First-principles data

TlLiCs<sub>2</sub>Cl<sub>6</sub> in Fm-3m | r2SCAN+rVV10 | highest NQR line (Cl): 14.3 MHz
Al<sub>3</sub>AgSc<sub>3</sub>Si<sub>2</sub> in P-62m | DFT (r2SCAN) | mean Bader basin volume (Sc): 11.7 Å³ | mean Bader basin volume (Ag): 29.0 Å³ | mean Bader basin volume (Al): 11.4 Å³ | mean Bader basin volume (Si): 29.5 Å³
Ga<sub>2</sub>Cr<sub>3</sub>V<sub>3</sub> in Pmm2 | DFT (r2SCAN) | mean Bader charge (V): 0.50 e | mean Bader charge (Cr): 0.14 e | mean Bader charge (Ga): -0.96 e
LaRhP in I41md | DFT (r2SCAN) | resistivity times mean free path along worst axis: 29.4 ×10⁻¹⁶ Ω m²
Ni<sub>8</sub>Sc<sub>3</sub>Ca in R3m | DFT (r2SCAN) | shear modulus: 55.6 GPa | Young's modulus: 147 GPa | Poisson ratio: 0.32 | density: 6.49 g/cm³ | hydrostatic bulk modulus: 140 GPa | universal anisotropy index: 0.37
Li3Mn(HPO4)(PO4) in P21 | r2SCAN+U | formation energy: -2.40 eV per atom
Al<sub>4</sub>PtRu<sub>3</sub> in R-3m | DFT (r2SCAN) | nearest neighbours (Ru–Al): 2.53 Å | nearest neighbours (Pt–Al): 2.61 Å
ZnRh<sub>4</sub>Sr<sub>2</sub>Sb<sub>3</sub> in P-4m2 | DFT (r2SCAN) | states at Fermi level with spin-orbit coupling: 0.66 per eV per atom